DFT results

Al₃InBN₅ (#8)
functional: vdW-DF3-opt1
remark: doubtful: it includes the strain energy of another functional's geometry
ΔE_f: -1.06 eV/atom

Zn₂CaCs₂S₄ (#12), in the Cs₂CaCd₂S₄ lattice
functional: evGW0@PBEsol
calculated bandgap energy: 3.80 eV

InLuSr₂Te₄ (#10), in the Sr₂LaInTe₄ lattice
functional: DFT-r2SCAN
Debye temperature (elastic): 185.4 K

Al6Se5S (P3m1), +1.5% biaxial strain in the (0001) plane
functional: rev-vdW-DF2
volume: 25.0 Å^3/atom

GaCoGe (#129), (001)-plane biaxial strain: -2.4%
functional: rSCAN
calculated bandgap energy: 0.00 eV

PuNa₃O₄ (#69)
functional: DFT-PBEsol
remark: doubtful: the result may have an error that comes from the set-up or the analysis
maximum first-shell bond length around sodium: 2.407 Å

NiVBaAs₂ (#119), spiral magnetic structure, 120° turn angle
functional: DFT-PBEsol
electronic density of states near the Fermi level (within about 0.4 eV): 0.581 states/eV per atom
maximum atom-resolved spin moment: 1.114 μB
E − E(FM start): 4.978 meV per V atom

AlCu (#187)
functional: DFT (LDA)
electronic density of states near the Fermi level (within about 0.2 eV): 0.275 states/eV per atom
mean Fermi velocity ⟨v_F⟩: 11.48 10⁵ m/s

CoFe₅Mn₂ (#156)
functional: DFT-r2SCAN
remark: doubtful: a missing or small moment may come from starting with too little spin, or none
volume: 10.0 Å^3/atom

Al₅NiCo (#160)
functional: DFT-PBEsol
volume: 13.8 Å^3/atom

MgSe₂ (#205), in the MgTe₂ lattice
functional: DFT (LDA)
conduction-band effective mass: 0.60 m₀

perovskite TiCdO₃ (#62)
functional: mBJ
optical absorption threshold at 10 per micron: 3.501 eV
optical reflectivity at a wavelength of 589 nm: 17.30 %
n at 589 nm: 2.424
optical extinction coefficient at a wavelength of 589 nm: 0.000
n at 193 nm: 1.818
optical extinction coefficient at a wavelength of 193 nm: 1.215

ZrHfO₄ (#7)
functional: HSE06@PBE
calculated smallest valence-to-conduction band gap at the same k-point: 6.221 eV

Pt₇MnSi₂ (#139)
functional: PBEsol+DMFT
max. long-lived d moment (PM state): 4.044 μB
largest instantaneous d-shell magnetic moment: 4.138 μB

Al₃Np (#221)
functional: SevenNet-l3i5 (machine-learned potential)
ΔE_f: -0.12 eV/atom

Sn₃CuAgNi₇ (#44)
functional: HISS
electronic density of states near the Fermi level (within about 0.4 eV): 0.369 states/eV per atom

Ru₆TiGe₆ (#191), in the TiCo₆Ge₆ lattice
functional: DFT-PBEsol
electronic density of states near the Fermi level (within about 0.4 eV): 0.819 states/eV per atom
degree of spin polarisation around E_F: 0.68 %
maximum atom-resolved spin moment: 0.499 μB

Ga2Al4P3Sb3 (P-4m2), -1.2% biaxial strain in the (001) plane
functional: rMGGAC
remark: doubtful
conduction-band effective mass: 0.29 m₀

Li2TlAsS4 (I-42m), +0.5% biaxial strain in the (100) plane
functional: DFT-HSE06
volume: 22.9 Å^3/atom

CdMg₃F₈ (#65), (100)-plane biaxial strain: -1.5%
functional: DFT-PBEsol
conduction-band effective mass: 0.56 m₀

C6H8N2O3 (C2/c), at 3 GPa
functional: r2SCAN+D3(BJ)
maximum first-shell bond length around nitrogen: 1.338 Å
change in cell volume: -12.24 %

C₄H₈N₃O₄P (#1), under 3 GPa
functional: HSE06+D3
calculated bandgap energy: 4.50 eV

Co₂FeTi₂ (#71), under uniaxial strain of -1% in the [001] direction
functional: PBEsol+DMFT
max. long-lived d moment (PM state): 1.043 μB
largest instantaneous d-shell magnetic moment: 2.010 μB
mass enhancement m*/m: 1.887

Pt₂Mg (#227)
functional: MACE-MPA-0 (machine-learned potential)
volume: 17.3 Å^3/atom